Calculated properties

When oxygen adatom on C₆H₆-precovered molybdenum (110) (1.7 × 10¹⁴ C₆H₆ per cm²) (lateral cell area: 1.75 nm²) is calculated with r²SCAN+rVV10//rev-vdW-DF2 (remark: the same calculation in rev-vdW-DF2 missed its lab check on clean surfaces), the formation energy relative to H₂O(g) and H₂(g) is -1.97 eV.
When CHCHO/Ru(101̄1) is calculated with r²SCAN+rVV10//rev-vdW-DF2 (remark: the same calculation in rev-vdW-DF2 missed its lab check), the E_form (ref. CH₄(g), H₂O(g), H₂(g)) is 1.53 eV.